| Compound | Case | Method | Remark | Result |
|---|---|---|---|---|
| a-In-Zn-O (cation ratio In:Zn = 1:1) | O atom (bonded to 2 In and 1 Zn; 2.81 Å from the defect) at interstitial H (charge -1; as H on metal; nearest metals Zn at 1.7 Å, In at 1.9 Å, Zn at 2.5 Å, Zn at 3.2 Å and In at 3.3 Å) | LAK on r²SCAN geometries | such values missed their lab check; a learned potential made the glass; usually not the lowest form at this charge | C_Q (e²qQ/h) of ¹⁷O 4.51 MHz |
| added Ir atom in organosilicate glass (SiCOH), methyl-to-silicon ratio 2:3 | charge state +1, ground-state site in each structural model, averaged over models | r²SCAN | the glass is a bond-switching model | Ir Bader charge 0.08 e; net magnetic moment (spin) 0 μ_B |
| non-crystalline silicon oxycarbide containing 9 atom % C but no H (simulation cell Si42C10O64) | one CO2 molecule | r²SCAN+rVV10 | not checked against measurements; the glass is a bond-switching model; for the intact gas, which may also react with the glass; in some cells one of the path's saddles is unconfirmed, so the barrier may be too low | overall permeation barrier along the optimal minimum-energy path (MEP) through the glass, referenced to the isolated gas species (5-cell median) 0.35 eV; permeation barrier including zero-point energy, from the gas phase to the top of the easiest path through the glass (median over 5 cells) 0.39 eV; median migration energy Em of 5 model cells (deepest site to the peak of the lowest-barrier path across the glass) 0.87 eV; E_top − E_site for diffusion, ZPE included (highest point of the easiest path through the glass above the lowest-energy site, 5-cell median) 0.89 eV |
| gas-phase protolysis Mo(N(CH3)2)4 + CH3OH → Mo(N(CH3)2)3(CH3O) + HN(CH3)2 | - | ωB97X-D3(BJ) | - | ΔS‡(298 K, 1 bar) relative to separated reactants on the singlet surface -172.2 J/(mol K); zero-point vibrational energy contribution to the enthalpy of activation from separated reactants along the singlet path -0.8 kJ/mol |